Compound  Symmetry  System  Theory  Remark  Result
TiC  Fm-3m  tin diffusion via vacancies, on C's site, paired with a vacancy of C  RPBE on r²SCAN geometries  not checked against measurements; activation energies built on it missed their lab check  migration barrier in all three dimensions 2.60 eV; energy of the highest solute–vacancy exchange transition state above the lowest-energy solute–vacancy pair 1.39 eV
BN  F-43m  Co migration by the interstitial mechanism, path: the lowest for long-range travel, charge +1  hybrid DFT (HSE06)  not checked against measurements  migration energy 1.60 eV
Au  Fm-3m  Al migration by the vacancy mechanism, on Au's site, paired with a vacancy of Au  RPBE on r²SCAN geometries  not checked against measurements  migration barrier in all three dimensions 0.34 eV; energy of the highest solute–vacancy exchange transition state above the lowest-energy solute–vacancy pair 0.34 eV; solute–vacancy binding energy (positive = attractive) 0.05 eV
HfC  Fm-3m  interstitial iron ($\mathrm{Fe_{i}}$) diffusion  RPBE on r²SCAN geometries  not checked against measurements  migration barrier in all three dimensions 1.09 eV; dissolution energy of Fe at the rate-limiting saddle point (reference: bulk iron) 7.04 eV
IrSi  Pnma  rhenium diffusion via vacancies, on Ir's site, paired with a vacancy of Ir, axes b < a < c  RPBE on r²SCAN geometries  not checked against measurements; activation energies built on it missed their lab check  migration energy along [010] 2.70 eV; upper bound on the barrier to 3D long-range migration, E$_{m}$ 2.83 eV; energy of the highest solute–vacancy exchange transition state above the lowest-energy solute–vacancy pair 2.78 eV
tetragonal rutile SnO$_{2}$  -  interstitial hafnium ($\mathrm{Hf_{i}}$) diffusion, path: the lowest for long-range travel along one line, charge +4  hybrid DFT (HSE06)  not checked against measurements  migration energy 1.17 eV; migration volume ΔV$_{m}$ = ∂E$_{m}$/∂P 2.2 Å³; dE_m/dε for in-plane biaxial strain, (001) plane (ε > 0 in tension) -156 meV/%; change in migration barrier per unit tensile strain, uniaxial stress along [100] -33 meV/%
HfN  Fm-3m  interstitial antimony ($\mathrm{Sb_{i}}$) diffusion  RPBE on r²SCAN geometries  not checked against measurements  migration barrier in all three dimensions 3.44 eV; dissolution energy of Sb at the rate-limiting saddle point (reference: bulk antimony) 15.31 eV; true interstitial energy above the ground-state configuration on a host lattice site 3.33 eV; direct interstitial hopping barrier (no intermediate substitutional configuration) 0.21 eV
Hf  P6$_{3}$/mmc  lithium diffusion via vacancies, on Hf's site, paired with a vacancy of Hf  DFT (r2SCAN)  not checked against measurements  migration energy in the (001) plane 0.95 eV; upper bound on the barrier to 3D long-range migration, E$_{m}$ 1.04 eV; energy of the highest solute–vacancy exchange transition state above the lowest-energy solute–vacancy pair 0.67 eV; solute–vacancy binding energy (positive = attractive) 0.04 eV
Ti$_{2}$N  P4$_{2}$/mnm  antimony diffusion via vacancies, on Ti's site, paired with a vacancy of Ti  DFT (r2SCAN)  not checked against measurements; activation energies built on it missed their lab check  migration barrier in all three dimensions 2.80 eV; energy of the highest solute–vacancy exchange transition state above the lowest-energy solute–vacancy pair 2.21 eV
ZrC  Fm-3m  In migration by the vacancy mechanism, on C's site, paired with a vacancy of C  RPBE on r²SCAN geometries  not checked against measurements; activation energies built on it missed their lab check  migration barrier in all three dimensions 3.13 eV; energy of the highest solute–vacancy exchange transition state above the lowest-energy solute–vacancy pair 1.89 eV
Zr  P6$_{3}$/mmc  interstitial beryllium ($\mathrm{Be_{i}}$) diffusion  RPBE on r²SCAN geometries  not checked against measurements; activation energies built on it missed their lab check  migration barrier in all three dimensions 0.70 eV
Ni$_{3}$Si  Pm-3m  zirconium diffusion via vacancies, on Ni's site, paired with a vacancy of Ni  PBEsol on r²SCAN geometries  not checked against measurements; activation energies built on it missed their lab check  migration barrier in all three dimensions 1.37 eV; energy of the highest solute–vacancy exchange transition state above the lowest-energy solute–vacancy pair 1.37 eV
zincblende BAs  -  vacancy-assisted diffusion of substitutional silicon on boron sites, path: the lowest for long-range travel, charge -2  DFT (r2SCAN)  not checked against measurements  migration energy 3.70 eV; migration volume ΔV$_{m}$ = ∂E$_{m}$/∂P 2.7 Å³; lowest slope of migration energy vs. tensile biaxial strain in the (001) plane among hop orientations -110 meV/%; rate of change of the diffusion barrier with equibiaxial tensile strain in the (001) plane, highest value over orientations 78 meV/%; minimum strain derivative of the migration barrier over orientations, uniaxial stress along [110] (tensile strain positive) -62 meV/%; (∂E$_{m}$/∂ε)_max over orientations, uniaxial stress along [110], tension positive 66 meV/%
diffusion of the pair of substitutional In and a vacancy on Al sites in bulk L12 Al3Sc  -  -  RPBE  not checked against measurements  E$_{m}$ 0.99 eV
MoP  P-6m2  Os migration by the vacancy mechanism, on P's site, paired with a vacancy of P  RPBE on r²SCAN geometries  not checked against measurements; an upper bound; activation energies built on it missed their lab check  migration energy in the (001) plane 2.12 eV; upper bound on the barrier to 3D long-range migration, E$_{m}$ 3.23 eV; energy of the highest solute–vacancy exchange transition state above the lowest-energy solute–vacancy pair 1.74 eV
Mo$_{2}$C  Pbcn  interstitial silver ($\mathrm{Ag_{i}}$) diffusion, axes a < c < b  PBEsol on r²SCAN geometries  not checked against measurements  migration energy along [001] 0.78 eV; migration barrier in all three dimensions 2.06 eV; dissolution energy of Ag at the rate-limiting saddle point (reference: bulk silver) 7.62 eV
Al$_{3}$Nb  I4/mmm  germanium diffusion via vacancies, on Al's site, paired with a vacancy of Al  PBEsol on r²SCAN geometries  not checked against measurements; activation energies built on it missed their lab check  migration energy in the (001) plane 1.04 eV; upper bound on the barrier to 3D long-range migration, E$_{m}$ 1.39 eV; energy of the highest solute–vacancy exchange transition state above the lowest-energy solute–vacancy pair 0.87 eV
TaN  P-62m  interstitial nickel ($\mathrm{Ni_{i}}$) diffusion  RPBE on r²SCAN geometries  not checked against measurements  migration energy along [001] 1.70 eV; migration barrier in all three dimensions 2.59 eV
AlRh  Pm-3m  zinc diffusion via vacancies, on Al's site, paired with a vacancy of Al  RPBE on r²SCAN geometries  not checked against measurements; activation energies built on it missed their lab check  migration barrier in all three dimensions 1.91 eV; energy of the highest solute–vacancy exchange transition state above the lowest-energy solute–vacancy pair 1.71 eV
AlTa$_{2}$C  P6$_{3}$/mmc  interstitial manganese ($\mathrm{Mn_{i}}$) diffusion  optB86b-vdW on r²SCAN geometries  not checked against measurements  migration energy in the (001) plane 0.33 eV; upper bound on the barrier to 3D long-range migration, E$_{m}$ 5.73 eV; dissolution energy of Mn at the rate-limiting saddle point (reference: bulk manganese) 2.29 eV
NbC  Fm-3m  calcium diffusion via vacancies, on Nb's site, paired with a vacancy of Nb  DFT (r2SCAN)  not checked against measurements; activation energies built on it missed their lab check  migration barrier in all three dimensions 4.89 eV; energy of the highest solute–vacancy exchange transition state above the lowest-energy solute–vacancy pair 3.67 eV
InP  -  vacancy-assisted diffusion of substitutional beryllium on indium sites, path: the lowest for long-range travel, charge -4  hybrid DFT (HSE06)  the pair may not be bound  migration energy 2.16 eV
NiSi$_{2}$  Fm-3m  aluminum diffusion via vacancies, on Si's site, paired with a vacancy of Si  optB86b-vdW on r²SCAN geometries  not checked against measurements; an upper bound; activation energies built on it missed their lab check  migration barrier in all three dimensions 1.21 eV; energy of the highest solute–vacancy exchange transition state above the lowest-energy solute–vacancy pair 1.03 eV
ZrSi$_{2}$  Cmcm  interstitial tantalum ($\mathrm{Ta_{i}}$) diffusion, axes c < a < b  DFT (r2SCAN)  not checked against measurements  migration energy along [100] 2.11 eV; migration energy in the (010) plane 2.23 eV; upper bound on the barrier to 3D long-range migration, E$_{m}$ 5.24 eV; dissolution energy of Ta at the rate-limiting saddle point (reference: bulk tantalum) 4.72 eV
Nb4N3  I4/mmm  Si migration by the interstitial mechanism  HSE06 on r²SCAN geometries  not checked against measurements; a hybrid on so coarse a k-mesh is unreliable in a metal  migration energy in the (001) plane 3.40 eV
AlTi$_{2}$C  P6$_{3}$/mmc  gold diffusion via vacancies, on Al's site, paired with a vacancy of Al  RPBE on r²SCAN geometries  not checked against measurements; activation energies built on it missed their lab check  migration energy in the (001) plane 0.88 eV; energy of the highest solute–vacancy exchange transition state above the lowest-energy solute–vacancy pair 0.28 eV
diffusion of the pair of substitutional Zr and a vacancy on Ru sites in bulk CsCl-type RuAl  -  -  DFT (r2SCAN)  not checked against measurements  E$_{m}$ 2.52 eV
Mo$_{2}$N  I4$_{1}$/amd  interstitial osmium ($\mathrm{Os_{i}}$) diffusion  PBEsol on r²SCAN geometries  not checked against measurements; the host's order may not be its lowest; the perfect host can distort, which makes this less sure; a lower, disordered structure isn't counted  migration barrier in all three dimensions 1.05 eV; dissolution energy of Os at the rate-limiting saddle point (reference: bulk osmium) 7.54 eV
TiSi$_{2}$  Cmcm  interstitial iron ($\mathrm{Fe_{i}}$) diffusion, axes a < c < b  DFT (r2SCAN)  not checked against measurements; a structure wasn't relaxed in its final electronic state  migration energy along [100] 4.04 eV; upper bound on the migration barrier within the (010) plane 4.09 eV; upper bound on the barrier to 3D long-range migration, E$_{m}$ 4.12 eV; dissolution energy of Fe at the rate-limiting saddle point (reference: bulk iron) 4.43 eV
diffusion of the Cu vacancy along the coincidence interface of Al-terminated θ-CuAl2(001) with Ti(0001)  -  matched at 3:15 surface cells, rotated by 15°, Ti strained by 0.1% and -3.6%  DFT-PBEsol  the same calculation in r2SCAN missed its lab check; an idealized interface; metastable, as the host can rebuild around the defect; not relaxed in its magnetic state; the interface was relaxed in a higher electronic state  migration energy along [010] 1.58 eV; migration energy along [-100] 1.58 eV; lowest-direction migration energy relative to bulk 0.80 eV; migration barrier in the easiest direction minus the bulk's, plus the segregation energy 0.61 eV
TaTiN$_{2}$  I4$_{1}$/amd  vacancy-assisted diffusion of substitutional beryllium on nitrogen sites, an ordered alloy  PBEsol on r²SCAN geometries  not checked against measurements; activation energies built on it missed their lab check  migration energy along [010] 2.62 eV; upper bound on the barrier to 3D long-range migration, E$_{m}$ 3.04 eV; energy of the highest solute–vacancy exchange transition state above the lowest-energy solute–vacancy pair 1.94 eV
Ta$_{2}$C  P-3m1  germanium diffusion via vacancies, on Ta's site, paired with a vacancy of Ta  optB86b-vdW on r²SCAN geometries  not checked against measurements; activation energies built on it missed their lab check  migration energy in the (001) plane 4.27 eV; upper bound on the barrier to 3D long-range migration, E$_{m}$ 5.72 eV; energy of the highest solute–vacancy exchange transition state above the lowest-energy solute–vacancy pair 4.27 eV